First-principles data

Compound & System & Functional & Remark & Ti 2p3/2 core-level shift with respect to the substrate line [eV] \\
\hline
TiN(111) with NH adsorbed at 100% of the lattice positions that the next N atoms would occupy & surface Ti atom (bonded to 6 N, and to N of the adsorbate; 0.8 Å below the adsorbate-free surface's top heavy atom) beside adsorbed atomic N, at a coverage of 1.08/nm² & PBEsol ΔSCF on r2SCAN+rVV10 geometries & its lab check passed, but had no case like this; an idealized termination; a bond of the surface opens & 0.12 \\